{"formula": "Ca3Rh4Sn4", "sg": "I-43m", "xc": "r2SCAN", "ratio of absorption cross-section to particle volume for a small sphere suspended in water at wavelengths of 400 to 700 nm [μm²/μm³]": 20, "ratio of absorption cross-section to particle volume for a small sphere suspended in water at wavelengths of 700 to 1350 nm [μm²/μm³]": 8.0}
{"formula": "orthorhombic Mo3NbTi2", "sg": "Imma", "xc": "r2SCAN", "ratio of absorption cross-section to particle volume for a small sphere suspended in water at wavelengths of 400 to 700 nm [μm²/μm³]": 13, "ratio of absorption cross-section to particle volume for a small sphere suspended in water at wavelengths of 700 to 1350 nm [μm²/μm³]": 3.9}
{"formula": "orthorhombic B4IrSc", "sg": "Pbam", "xc": "r2SCAN", "ratio of absorption cross-section to particle volume for a small sphere suspended in water at wavelengths of 400 to 700 nm [μm²/μm³]": 12, "ratio of absorption cross-section to particle volume for a small sphere suspended in water at wavelengths of 700 to 1350 nm [μm²/μm³]": 6.9}
{"formula": "monoclinic Ca2In2Mg3", "sg": "C2/m", "xc": "r2SCAN", "ratio of absorption cross-section to particle volume for a small sphere suspended in water at wavelengths of 400 to 700 nm [μm²/μm³]": 21, "ratio of absorption cross-section to particle volume for a small sphere suspended in water at wavelengths of 700 to 1350 nm [μm²/μm³]": 4.1}
{"formula": "monoclinic AsLa6Pt2Se3", "sg": "C2/m", "xc": "r²SCAN+rVV10", "ratio of absorption cross-section to particle volume for a small sphere suspended in water at wavelengths of 400 to 700 nm [μm²/μm³]": 9.5, "ratio of absorption cross-section to particle volume for a small sphere suspended in water at wavelengths of 700 to 1350 nm [μm²/μm³]": 15}
{"formula": "tetragonal Al2CrIr2NiZr2", "sg": "P-4m2", "xc": "r2SCAN", "ratio of absorption cross-section to particle volume for a small sphere suspended in water at wavelengths of 400 to 700 nm [μm²/μm³]": 9.8, "ratio of absorption cross-section to particle volume for a small sphere suspended in water at wavelengths of 700 to 1350 nm [μm²/μm³]": 3.9}
{"formula": "tetragonal CoRhTa2", "sg": "P4/mmm", "xc": "r2SCAN", "ratio of absorption cross-section to particle volume for a small sphere suspended in water at wavelengths of 400 to 700 nm [μm²/μm³]": 12, "ratio of absorption cross-section to particle volume for a small sphere suspended in water at wavelengths of 700 to 1350 nm [μm²/μm³]": 4.6}
{"formula": "tetragonal AsPY2", "sg": "P4/mmm", "xc": "r2SCAN", "ratio of absorption cross-section to particle volume for a small sphere suspended in water at wavelengths of 400 to 700 nm [μm²/μm³]": 12, "ratio of absorption cross-section to particle volume for a small sphere suspended in water at wavelengths of 700 to 1350 nm [μm²/μm³]": 3.8}
{"formula": "monoclinic CuPd6Pt2", "sg": "C2/m", "xc": "r2SCAN", "ratio of absorption cross-section to particle volume for a small sphere suspended in water at wavelengths of 400 to 700 nm [μm²/μm³]": 16, "ratio of absorption cross-section to particle volume for a small sphere suspended in water at wavelengths of 700 to 1350 nm [μm²/μm³]": 2.5}
{"formula": "monoclinic Cu2Ga3La2", "sg": "C2/m", "xc": "r2SCAN", "ratio of absorption cross-section to particle volume for a small sphere suspended in water at wavelengths of 400 to 700 nm [μm²/μm³]": 16, "ratio of absorption cross-section to particle volume for a small sphere suspended in water at wavelengths of 700 to 1350 nm [μm²/μm³]": 5.0}
{"formula": "orthorhombic AgGaInZr", "sg": "Pmmm", "xc": "r2SCAN", "ratio of absorption cross-section to particle volume for a small sphere suspended in water at wavelengths of 400 to 700 nm [μm²/μm³]": 13, "ratio of absorption cross-section to particle volume for a small sphere suspended in water at wavelengths of 700 to 1350 nm [μm²/μm³]": 6.1}
{"formula": "orthorhombic Cu2P2Zr", "sg": "Cmcm", "xc": "r2SCAN", "ratio of absorption cross-section to particle volume for a small sphere suspended in water at wavelengths of 400 to 700 nm [μm²/μm³]": 13, "ratio of absorption cross-section to particle volume for a small sphere suspended in water at wavelengths of 700 to 1350 nm [μm²/μm³]": 4.5}
{"formula": "tetragonal NdRu2Si2", "sg": "I4/mmm", "xc": "r2SCAN", "ratio of absorption cross-section to particle volume for a small sphere suspended in water at wavelengths of 400 to 700 nm [μm²/μm³]": 18, "ratio of absorption cross-section to particle volume for a small sphere suspended in water at wavelengths of 700 to 1350 nm [μm²/μm³]": 8.3}
{"formula": "NiCuZn", "sg": "C2/c", "xc": "r2SCAN", "ratio of absorption cross-section to particle volume for a small sphere suspended in water at wavelengths of 400 to 700 nm [μm²/μm³]": 19, "ratio of absorption cross-section to particle volume for a small sphere suspended in water at wavelengths of 700 to 1350 nm [μm²/μm³]": 4.5}
{"formula": "tetragonal CuGa4La5", "sg": "P4/mmm", "xc": "r2SCAN", "ratio of absorption cross-section to particle volume for a small sphere suspended in water at wavelengths of 400 to 700 nm [μm²/μm³]": 17, "ratio of absorption cross-section to particle volume for a small sphere suspended in water at wavelengths of 700 to 1350 nm [μm²/μm³]": 4.0}
{"formula": "TiMoPt2", "sg": "P4/mmm", "xc": "r2SCAN", "ratio of absorption cross-section to particle volume for a small sphere suspended in water at wavelengths of 400 to 700 nm [μm²/μm³]": 9.8, "ratio of absorption cross-section to particle volume for a small sphere suspended in water at wavelengths of 700 to 1350 nm [μm²/μm³]": 3.8}
{"formula": "tetragonal AsS3Y4", "sg": "I4/mmm", "xc": "r2SCAN", "ratio of absorption cross-section to particle volume for a small sphere suspended in water at wavelengths of 400 to 700 nm [μm²/μm³]": 40, "ratio of absorption cross-section to particle volume for a small sphere suspended in water at wavelengths of 700 to 1350 nm [μm²/μm³]": 7.0}
{"formula": "hexagonal CuNbSe2", "sg": "P63mc", "xc": "r2SCAN", "ratio of absorption cross-section to particle volume for a small sphere suspended in water at wavelengths of 400 to 700 nm [μm²/μm³]": 9.9, "ratio of absorption cross-section to particle volume for a small sphere suspended in water at wavelengths of 700 to 1350 nm [μm²/μm³]": 1.8}
{"formula": "orthorhombic MgSn", "sg": "Pmmn", "xc": "r2SCAN", "ratio of absorption cross-section to particle volume for a small sphere suspended in water at wavelengths of 400 to 700 nm [μm²/μm³]": 6.8, "ratio of absorption cross-section to particle volume for a small sphere suspended in water at wavelengths of 700 to 1350 nm [μm²/μm³]": 2.6}
{"formula": "orthorhombic N4TaY3", "sg": "Cmmm", "xc": "r2SCAN", "ratio of absorption cross-section to particle volume for a small sphere suspended in water at wavelengths of 400 to 700 nm [μm²/μm³]": 34, "ratio of absorption cross-section to particle volume for a small sphere suspended in water at wavelengths of 700 to 1350 nm [μm²/μm³]": 8.6}
{"formula": "MoCr2Ni9", "sg": "P4/mmm", "xc": "r2SCAN", "ratio of absorption cross-section to particle volume for a small sphere suspended in water at wavelengths of 400 to 700 nm [μm²/μm³]": 8.9, "ratio of absorption cross-section to particle volume for a small sphere suspended in water at wavelengths of 700 to 1350 nm [μm²/μm³]": 3.3}
{"formula": "tetragonal InPt9Sc2", "sg": "P4/mmm", "xc": "r2SCAN", "ratio of absorption cross-section to particle volume for a small sphere suspended in water at wavelengths of 400 to 700 nm [μm²/μm³]": 9.1, "ratio of absorption cross-section to particle volume for a small sphere suspended in water at wavelengths of 700 to 1350 nm [μm²/μm³]": 4.5}
{"formula": "triclinic Ag4Au2In3", "sg": "P-1", "xc": "r2SCAN", "ratio of absorption cross-section to particle volume for a small sphere suspended in water at wavelengths of 400 to 700 nm [μm²/μm³]": 13, "ratio of absorption cross-section to particle volume for a small sphere suspended in water at wavelengths of 700 to 1350 nm [μm²/μm³]": 2.6}
{"formula": "monoclinic AuPdTe4", "sg": "C2/m", "xc": "r²SCAN+rVV10", "ratio of absorption cross-section to particle volume for a small sphere suspended in water at wavelengths of 400 to 700 nm [μm²/μm³]": 15, "ratio of absorption cross-section to particle volume for a small sphere suspended in water at wavelengths of 700 to 1350 nm [μm²/μm³]": 2.3}